dipolar dissociation (DD) channel e⁻ + Mn(SiH3)(CO)5 → [SiH3]⁻ + [Mn(CO)5]⁺ + e⁻ (gas phase) by B2GP-PLYP-D3(BJ)//ωB97X-D3(BJ) (remark: not checked against measurements; the double hybrid and the other functionals disagree) → thermodynamic energy threshold E_thr at 0 K 9.89 eV
one H2 molecule on free-standing pristine monolayer 1H-WS2, at the transition state for passing through by RPBE-D3(0) on r2SCAN+rVV10 geometries (remark: the gas bonds to the opening on its way, and may stay there; the molecule splits and forms again on the way) → total spin moment Ms 2 μB
thermal ALD of CuAl2 on Al-terminated θ-CuAl2(001) from Cu(dmap)2, then Al(CH3)3, then H2, doses: 10 Pa for 2 s then 100 Pa for 10 s then 100 Pa for 10 s, with 5 s purges, dmap: 1-dimethylamino-2-propoxide by a mean-field microkinetic model on rev-vdW-DF2 (worse than guessing on published processes) (remark: this model missed its lab check; the precursor already loosens a ligand as it lands; the model has no sink for the precursor's carbon, so any that stays limits growth; saturation is unsure, as dense layers rebuild the surface; self-limited growth, off the film's composition, with solid C favoured; not yet steady) → net number of Cu atoms deposited per unit area per cycle at 100 °C 0.40 atoms/nm²
an interstitial H2 molecule in amorphous In2O3, mean over sites beside voids by HSE06 (relaxed in HSE06) (remark: a learned potential made the glass; not checked against measurements) → lowest single-hop migration barrier of H2 in charge state 0 0.68 eV
t-phase Hf0.5Zr0.5O2 (P42/nmc) with 3.12% Ba (cation-site basis) and 1.56% compensating O vacancies (O-site basis), clamped to the polar phase's (001) plane at +3% biaxial strain, in its own lowest orientation, one quasi-random Zr16Hf15BaO63 cell by HSE06 on r2SCAN+rVV10 geometries (remark: the same calculation in r2SCAN+rVV10 missed its lab check; the tetragonal cell is distorted, and is tetragonal only on average) → energy relative to the polar orthorhombic Pca2_1 film 39.3 meV per formula unit
Σ3 (111)[1-10] symmetric tilt grain boundary of CsCl-structured NiAl with substitutional Zn on Al sites, 7.04 solute atoms per nm² by LAK + Landauer transport (remark: the same calculation in r2SCAN missed its lab check on pure metals' clean boundaries; the solute hardly binds there; the solute's site lies off the boundary plane; may not be converged) → RA_doped − RA_clean 0.2 fΩ m², RA 0.918 fΩ m², average electron reflection coefficient 49.7 %, G/A (Landauer) 0.5415 ×10¹⁵ S/m²
ZrSi2 (zirconium disilicide) (space group Cmcm), Cr impurity, rich limits set by the pure elements or spontaneous vacancies, ignoring other compounds by RPBE on r2SCAN geometries (remark: not checked against measurements) → Q_int (equilibrium, Zr-rich, from the most stable site) 3.40 eV, Q_int (equilibrium, Si-rich, from the most stable site) 3.40 eV
AlN (aluminum nitride), B_Al-H_i pair, net spin 1 μB at charge 0 and 0 μB at charge -1, in a metastable form at charge -1 by hybrid DFT (HSE06) (remark: one charge is never the lowest (negative U); such values missed their lab check) → E_rel (q = 0, from the q = -1 geometry) 1.34 eV, S (q = 0, from the q = -1 geometry) 22, effective vibrational quantum ħΩ at charge 0 along the generalized coordinate Q between charge states 0 and -1 58 meV, E_rel (q = -1, from the q = 0 geometry) 1.09 eV, S (q = -1, from the q = 0 geometry) 15, effective vibrational quantum ħΩ at charge -1 along the generalized coordinate Q between charge states 0 and -1 68 meV
TiCpCl3 adsorbed on Al-terminated Al3Ti(110) precovered with 17.1 Al per nm², 1.4 nm² cell by r2SCAN+rVV10//rev-vdW-DF2 (remark: the same calculation in rev-vdW-DF2 missed its lab check on clean surfaces; may include the slab's own magnetism) → weakening of adsorption relative to the clean surface (positive if weaker) 0.25 eV
gaseous ScCl2(NCO), name: dichloro(isocyanato)scandium by G0W0@ωB97X-D3(BJ)//ωB97X-D3(BJ) (remark: not checked against measurements) → vertical ionization energy from occupied level 7 (counted from the HOMO, degenerate levels as one) 16.0 eV, vertical ionization energy from occupied level 8 (counted from the HOMO, degenerate levels as one) 16.3 eV, vertical ionization energy from occupied level 9 (counted from the HOMO, degenerate levels as one) 17.8 eV, vertical ionization energy from occupied level 10 (counted from the HOMO, degenerate levels as one) 24.4 eV, vertical ionization energy from occupied level 11 (counted from the HOMO, degenerate levels as one) 28.6 eV, vertical ionization energy from occupied level 12 (counted from the HOMO, degenerate levels as one) 34.1 eV
single Al adatom on the Mo(211) surface by transition-state theory on PBEsol with r2SCAN+rVV10's prefactor (remark: the same calculation in r2SCAN+rVV10 missed its lab check on barriers; the prefactor is assumed, and may be tenfold off) → Γex per path for adatom exchange with a surface atom at 25 °C 5.2e-16 s⁻¹, Γex per path for adatom exchange with a surface atom at 100 °C 2.1e-10 s⁻¹, Γex per path for adatom exchange with a surface atom at 250 °C 0.00053 s⁻¹, Γex per path for adatom exchange with a surface atom at 400 °C 1.9 s⁻¹
corundum (aluminum oxide), Si_Al-O_i pair, charge -3, atom: Si with 4 O at 1.72 to 1.89 Å, part of the defect by DFT (r2SCAN) → QTAIM atomic charge of Si in the ground state 1.78 e
GaN (gallium(III) nitride), In_Ga-V_N pair, charge 0, spin 1/2, about Cs symmetry, nucleus: N with 4 Ga at 1.94 to 1.95 Å, 5.05 Å from the atom with the most spin, mean of 2 alike by r2SCAN on HSE06 geometries (remark: in a test radical the isotropic part was over 25% off the all-electron value) → isotropic ¹⁴N hfcc 22.4 MHz, nitrogen-14 anisotropic hyperfine parameter (A∥ − a)/2 1.96 MHz
gaseous Co(py), name: (pyridine)cobalt by ωB97M-V//ωB97X-D3(BJ) (remark: not checked against measurements) → adiabatic ionisation energy 5.44 eV
gas-phase reaction Nb(CH3)3Cl2 + N2H4 → Nb(NH2NH)(CH3)2Cl2 + CH4 by ωB97X-D3(BJ) → entropy of activation at 298 K and 1 bar (singlet pathway, from separated reactants) -206.8 J/(mol K), change in zero-point energy on going from the free reactants to the singlet transition state 5.7 kJ mol⁻¹
rutile magnesium fluoride (space group P42/mnm), Ru_i center by DFT (r2SCAN) → nearest-neighbor Ru-F distance (charge state +4) 1.90 Å, nearest-neighbor Ru-F distance (charge state +3) 1.98 Å, nearest-neighbor Ru-F distance (charge state +2) 2.04 Å, nearest-neighbor Ru-F distance (charge state +1) 2.09 Å, nearest-neighbor Ru-F distance (charge state 0) 2.14 Å, nearest-neighbor Ru-F distance (charge state -1) 2.12 Å
monoclinic ZrO2 (space group P21/c), Cl on O's site next to La on Zr's site, charge +1, spin 1/2, on the O site with 3 Zr at a mean 2.09 Å, about C1 symmetry by PBEsol on HSE06 geometries (remark: this charge is never the stable one) → total chlorine spin population 0.18 electrons, total lanthanum spin population 0.00 electrons, total oxygen spin population 0.83 electrons, total zirconium spin population -0.01 electrons
bixbyite yttria, Sn_Y center, on the Y site with 6 O neighbours at a mean 2.28 Å, net spin 1 μB at charge -2 and 0 μB at charge -3 by hybrid DFT (HSE06) (remark: one charge is never the lowest (negative U); such energies were too low in their lab check) → vertical photoionization energy for electron emission from charge state -3 1.25 eV
the reaction Ru(cymene)(tmm)* → Ru(cyclo[C(C(CH3)2)CHCHC(CH3)CHCH])(tmm)* + H* on Ru(0001) precovered with 7.5 CO per nm², 1.59 nm² cell, cymene: p-cymene, tmm: trimethylenemethane by rev-vdW-DF2 (remark: the barrier may be far too high, as the path may not begin at the reactant's lowest pose) → TS C···H distance (bond cleavage) 1.60 Å, imaginary frequency of the transition state (magnitude, rigid slab) 936 cm⁻¹, net adsorbate charge at the transition state from Bader analysis 0.26 e, zero-point vibrational energy correction to the forward reaction barrier -0.17 eV
freestanding (100)-oriented film of rocksalt MgO (Fm-3m, 7 cation layers thick), 3×3 cell, bare, doped with 1 Zn for Mg per 79 Å² cell, dopants in the second cation layer by r2SCAN+rVV10 (remark: not checked against measurements) → solution energy (taking up wurtzite ZnO and giving off rock-salt MgO) 0.089 eV per Zn, E_vac offset change vs. undoped film (dopant-side face − far face) 0.01 eV
indium on the arsenic site near the HfO2/indium-terminated InAs(001) interface, 1.1 Å into the InAs from interface 2, the lower cation-terminated (001) face of InAs against HfO2, at a site bonded to 4 In by HISS (remark: one site in one model; a metastable level in HSE06; includes a wider rearrangement of the stack; its depth differs with its charge; the same calculation in HSE06 missed its lab check) → defect transition level (+1/0) above EV of InAs 0.34 eV
(2×1)-reconstructed Ge(100) with one H on every dimer atom after H→Br exchange of 1.6 per nm², reaction H(surface) + HBr(g) → Br(surface) + H2(g), 1.28 nm² cell by RPBE//r2SCAN+rVV10 (remark: r2SCAN+rVV10 missed its lab check on metals) → average reaction energy from zero to this coverage -0.72 eV, mean ΔE_rxn from 0.8 nm⁻² up to this coverage -0.71 eV
amorphous Ga-Zn oxide (Ga:Zn = 1:5), Zn atom (bonded to 4 O; 2.46 Å from the defect) at interstitial H (charge +1; as a hydroxyl; nearest metals Zn at 2.3 Å, Zn at 2.5 Å, Zn at 2.5 Å, Zn at 2.6 Å and Zn at 2.7 Å) by DFT (r2SCAN) (remark: not checked against measurements; a learned potential made the glass; without the cell's charged background, about 0.2 eV higher per unit of positive charge; with the core hole its sign may differ) → initial-state contribution to the Zn 1s binding energy shift from the average over Zn atoms in the defect-free film 0.16 eV, change in the atom's initial-state Zn 1s binding energy on introducing the defect 0.38 eV
tetragonal (P42/nmc) Hf0.5Zr0.5O2 with Sr on 3.12% of the cation sites and compensating vacancies on 1.56% of the O sites, clamped to the polar phase's (111) plane at 0% biaxial strain, in its own lowest orientation, one quasi-random Zr16Hf15SrO63 cell by HSE06 on r2SCAN+rVV10 geometries (remark: the same calculation in r2SCAN+rVV10 missed its lab check) → energy relative to the polar orthorhombic Pca2_1 film 38.8 meV per formula unit